Calculations on scandium impurity atoms dissolved in trigonal tantalum hemicarbide (No. 164) (rich limits from the elemental reference phases or the onset of spontaneous vacancy formation, neglecting secondary compound phases) with optB86b-vdW on r2SCAN geometries (remark: the same calculation in r2SCAN missed its lab check) yield an equilibrium activation energy of diffusion by Ta vacancies, from its most stable site (Ta-rich) of 8.45 eV and an equilibrium activation energy of diffusion by Ta vacancies, from its most stable site (C-rich) of 7.46 eV.

With r2SCAN, we obtain for dissolved Rh in Ta2N (P-31m) (rich limits set by the pure elements or spontaneous vacancies, ignoring other compounds) (remark: this method missed its lab check) an equilibrium activation energy of diffusion by Ta vacancies, from its most stable site (Ta-rich) of 5.37 eV and an equilibrium activation energy of diffusion by Ta vacancies, from its most stable site (N-rich) of 3.83 eV.

Calculations on platinum impurity atoms dissolved in hexagonal tantalum nitride (No. 189) (rich limits from the elemental reference phases or the onset of spontaneous vacancy formation, neglecting secondary compound phases) with r2SCAN (remark: this method missed its lab check; may not be converged with the cell's size; this route is in doubt) yield an equilibrium activation energy of diffusion by Ta vacancies, from its most stable site (Ta-rich) of 6.23 eV and an equilibrium activation energy of diffusion by Ta vacancies, from its most stable site (N-rich) of 3.53 eV.